Computed values

formula	space group	method	result
Hf1 Pd6 Ti2 Zr3	Cmmm, No. 65	r2SCAN	average nearest-neighbor distance around Hf (CN = 8) 2.734 Å
HfZrMo4O16	C2	HSE06	average nearest-neighbor distance around Hf (CN = 8) 2.184 Å; average nearest-neighbor distance around Zr (CN = 8) 2.200 Å
Ca3HfTi2Ir3Ga3	Imm2	HSE06	average nearest-neighbor distance around Hf (CN = 8) 2.851 Å